Q: What does LDA give for Hf₃Zr₃Pt₄Ni₂ intermetallic in #2 (superlattice with a 2 + 2 repeat)?
A: The density of states within about 0.4 eV of the Fermi level is 0.731 states/eV per atom.